PBEsol (partly with r2SCAN force constants) + T-matrix and Boltzmann transport predicts that Ba on the Si site in 3C-silicon carbide (space group F-43m, no. 216) (charge state +2, 4 unpaired electrons, free-carrier scattering neglected, defect concentration 1 × 10²⁰ cm⁻³) (remark: the same calculation in r2SCAN missed its lab check on dopants that give free carriers; the defect's scattering is probably a little low; leaves out scattering by the defect's spin or reorientation; may not be converged in the phonon mesh) has a phonon thermal conductivity at 300 K with defect-induced force-constant changes but no mass difference of 190 W/m·K.